Calculated properties

Ge dangling bond (backed by three O) with added Cl near the interface of nitrided GeO2 on Ge(001), 5.1 Å into the amorphous GeO2 from interface 1 by HSE06 hybrid DFT (remark: one site in one model; the defect moves or rebonds away from this site; the site was built around H, so may be tight; a lower structure may be missing; not checked against measurements) -> energy of passivation with Cl2 molecules as the source or sink of atoms (EF midway between the Ge VBM and CBM, negative if exothermic) -2.31 eV, ΔE_rxn for passivation (HCl in, 1/2 H2 out, EF at Ge midgap, neg. = exothermic) -1.33 eV
amorphous SiO2 surface model (OH coverage = 4.1 nm⁻²), band of the bend of OH bonded to Si (the highest in wavenumber of 3 such; one mode per cell) at the reacting site before the step O-H* + (O)2Hf(C5H5)(NMe2)* → (O)3Hf(C5H5)* + HNMe2 (earlier: HfCp(NMe2)3 binds at O-H and loses NMe2 as HNMe2, then the grafted group loses NMe2 as HNMe2 to another O-H), 1.5 nm² cell by DFT (PBEsol) (remark: not checked against measurements; one small patch, and a learned potential made the glass) -> integrated IR absorption intensity per cell, polarised along the surface normal 23 km/mol
α-AlF3(01-12) with one added AlF3 unit, reaction Al* + 3 F* + 2 H2O(g) → AlF(OH)2(g) + 2 HF(g) at the added Al atom (originally bonded to 5 F), 1.92 nm² cell by HSE06-D3(BJ)//r2SCAN+rVV10 (remark: r2SCAN+rVV10 missed its lab check on which materials etch) -> overall ΔE per removed atom 4.08 eV
elementary step CH3C(CH3)CH3* → CH3C(CH2)CH3* + H* at the Al/Ru-terminated (110) surface of RuAl by harmonic transition-state theory on optB88-vdW//rev-vdW-DF2 (remark: the same calculation in rev-vdW-DF2 missed its lab check on barriers) -> log10 of the backward rate constant in site⁻¹ s⁻¹ at 300 °C and unit coverages 5.6